Calculations on Ta2Ni2In intermetallic [P4/mbm] with DFT (r2SCAN) yield a shear modulus μ of 68 GPa and a tensile modulus of 183 GPa.
With DFT (r2SCAN), we obtain for the lead palladium fluoride PbPdF6 [R-3] a V/N of 12.9 Å³ per atom.
With r2SCAN+rVV10, we obtain for the lanthanum protactinium oxide LaPaO4 [I41/amd] a formation energy per atom of -4.00 eV atom⁻¹.
With r2SCAN+rVV10, we obtain for LiSbSe2 [C2/c] a magnetic moment per atom of 0.00 μB/atom.